DFT results

Q: What does r²SCANh give for CuPN<sub>2</sub> (space group R-3m)?
A: The calculated direct band gap is 1.82 eV, the D<sub>calc</sub> is 5.73 g/cm^3 and the decomposition energy ΔE<sub>d</sub> (compound minus competing phases) is 175 meV per atom.

Q: What does r²SCAN+U give for LiPdCrF<sub>6</sub> (lithium palladium chromium fluoride) (space group P4<sub>2</sub>nm)?
A: The calculated direct band gap is 2.10 eV.